formula	symmetry	system	theory	remark	result
SnGe9	Imm2	-	PET-OMat-S (machine-learned potential)	without LO-TO splitting	highest zone-center phonon frequency 270 cm⁻¹
V4CN3	Pm-3m, No. 221	ε_[001] = -3.6%, uniaxial	DFT-PBEsol	-	density of states within about 0.2 eV of the Fermi level 0.705 states/eV per atom; uniaxial stress, positive in tension -29.29 GPa
ordered MgCl1.5Br0.5	P-6m2, No. 187	-	DFT-PBE	doubtful	hole mass (harmonic mean over directions) 3.277 m_e
ordered Sr5Ge1.5Si1.5	F222, No. 22	biaxial ε_∥ = +3%, (100) plane	DFT-PBE	-	calculated band gap 0.0 eV